DFT results

DFT (PBEsol) gives B5P3AsSb (R3m, no. 160) a bulk modulus K of 144 GPa.